Computed values

Calculations on an O atom (bonded to 3 In and 1 Zn; 3.49 Å from the defect) at interstitial H (charge -1; as a hydroxyl; nearest metals In at 2.6 Å, Zn at 2.6 Å, Ga at 2.7 Å, Ga at 2.8 Å and In at 3.0 Å) in amorphous InGaZnO4 with HSE06 on r2SCAN geometries (remark: such values missed their lab check; a learned potential made the glass; metals trap two of the electrons, and in HSE06 such forms are almost never as stable as charge +1; includes a lasting rearrangement of the glass) yield a quadrupole coupling C_Q of ¹⁷O of 3.32 MHz.